Computed values

1. Ga$_4$InP$_5$ (Imm2, orthorhombic), neutral phosphorus vacancy (next to 2 Ga and 2 In), 30-atom supercell, referenced to the pure elements: LDA (remark: doubtful: it includes the strain energy of another functional's geometry) E$_{form}$ 2.95 eV
2. HfNbS4 (P-3m1), neutral Hf vacancy, 24-atom cell, from the pure elements: SevenNet-l3i5 (machine-learned potential) (remark: doubtful: it includes the strain energy of another functional's geometry) E$_{form}$ 8.19 eV